First-principles data

Y3Ir2AuIn3 [P-62m] / PBEsol with spin–orbit coupling / superconducting Tc for a Coulomb pseudopotential of 0.10 1.7 K / superconducting Tc for a Coulomb pseudopotential of 0.16 0.53 K